Computed values

HSE predicts that La6SbTe3S2 (C2/m) has a DOS within ~0.4 eV of EF of 0.399 states/eV per atom. GGA-PBEsol predicts that neutral antisite magnesium on the indium sublattice (Mg_In) in MgCu2In (P63/mmc) (32-atom cell) has a DOS within ~0.4 eV of EF of 0.306 states/eV per atom. r²SCAN gives a neutral Cu-on-Rh antisite in MgRhCu2 (P4/mmm) (32-atom cell) a DOS within ~0.4 eV of EF of 0.403 states/eV per atom. HSE predicts that a sodium substitutional on strontium (Na_Sr) in Sr2N2I (P-1) (1 in 12) has a DOS within ~0.4 eV of EF of 0.265 states/eV per atom. HISS gives a strontium substitutional on tungsten (Sr_W) in beta-WP2 (1 in 12) a DOS within ~0.4 eV of EF of 0.152 states/eV per atom. HSE12s gives Zr3C2Si (P63/mmc) a DOS within ~0.4 eV of EF of 0.253 states/eV per atom. DFT-LDA predicts that Fe5Al3 (Im-3m) has a DOS within ~0.4 eV of EF of 1.246 states/eV per atom, a spin polarization near EF of -29.03 % and a largest local spin magnetic moment μ_spin of 2.223 μ_B. OFR2 predicts that neutral antisite platinum on the zinc sublattice (Pt_Zn) in ScPt2Zn (I4/mmm) (32-atom cell) has a DOS within ~0.4 eV of EF of 0.295 states/eV per atom. BLYP gives a neutral native rhodium interstitial (Rh_i) in ZrRhAl5 (P4/mmm) (28-atom cell) a DOS within ~0.4 eV of EF of 0.305 states/eV per atom. LAK gives AgSn4 (C2/m) a DOS within ~0.4 eV of EF of 0.409 states/eV per atom. DFT-LDA gives Zr5P2S4 (R-3m) a DOS within ~0.4 eV of EF of 0.359 states/eV per atom. rVV10 gives Te substituting for S (site 1 of 4) in 6R-TaS2 (R3m) (1 in 16) (remark: doubtful: the cells may differ in a second way, such as a distortion that only some of them made, so their differences needn't come from the stated change) a DOS within ~0.4 eV of EF of 0.539 states/eV per atom. SCAN+rVV10 gives neutral interstitial carbon (C_i) in La3N2S (P-3m1) (24-atom cell) a DOS within ~0.4 eV of EF of 0.217 states/eV per atom. r²SCAN gives a tungsten substitutional on niobium (W_Nb) in cubic perovskite BaNbO3 (Pm-3m) (1 in 7) a DOS within ~0.4 eV of EF of 0.262 states/eV per atom. r²SCAN+D3(BJ) predicts that a neutral U vacancy in U4Re7Si6 (Im-3m) (34-atom cell) has a DOS within ~0.4 eV of EF of 0.772 states/eV per atom. TASK predicts that NbTi2Si2C5 (P3m1) has a DOS within ~0.4 eV of EF of 0.296 states/eV per atom. BEEF-vdW predicts that Au2Ag7 (P-31m) (remark: doubtful) has a DOS within ~0.4 eV of EF of 0.289 states/eV per atom. HSE predicts that an arsenic substitutional on antimony (As_Sb) (site 2 of 3) in La2Pd3AuSb4 (C222) (1 in 12) has a DOS within ~0.4 eV of EF of 0.296 states/eV per atom. r²SCAN gives Ba3ReO6 (I4/m) a DOS within ~0.4 eV of EF of 0.315 states/eV per atom, a spin polarization near EF of 86.74 % and a largest local spin magnetic moment μ_spin of 0.535 μ_B. SG4 gives ordered Sr0.5Ca0.5Ag (Pmma) a DOS within ~0.4 eV of EF of 0.564 states/eV per atom. HSE gives a neutral iron monovacancy (V_Fe) in Fe4Rh4Ni5 (P-1) (26-atom cell) a DOS within ~0.4 eV of EF of 0.352 states/eV per atom, a spin polarization near EF of -35.05 %, a net magnetic moment of the simulation cell (spin only) of 38.72 μ_B and a largest local spin magnetic moment μ_spin of 3.499 μ_B. r²SCAN+rVV10 predicts that a niobium substitutional on titanium (Nb_Ti) in TiMnGa4 (P4/mmm) (1 in 4) has a DOS within ~0.4 eV of EF of 0.253 states/eV per atom. HSE predicts that neutral antisite hafnium on the zinc sublattice (Hf_Zn) (site 1 of 3) in HfPd6Zn5 (Cmmm) (36-atom cell) has a DOS within ~0.4 eV of EF of 0.318 states/eV per atom. GGA-PBEsol predicts that neutral antisite zinc on the lanthanum sublattice (Zn_La) in Mg8LaZn4 (I4/mmm) (52-atom cell) has a DOS within ~0.4 eV of EF of 0.392 states/eV per atom.